HSE06 predicts that LiNbO3-type zinc metagermanate (R3c, #161) (remark: doubtful: it includes the strain energy of another functional's geometry) has a formation energy of -1.61 eV/atom.
BEEF-vdW gives Al2Tl4MgCa2 (P-1, #2) (P-1 site ordering, fraction of unlike pairs = 67%) (remark: doubtful: it includes the strain energy of another functional's geometry) a formation energy of -0.02 eV/atom.